Simulation summary

Task: estimate the GGA-PBEsol result for BaAlGaO4 (Cc, monoclinic).
Answer: bulk modulus K 83 GPa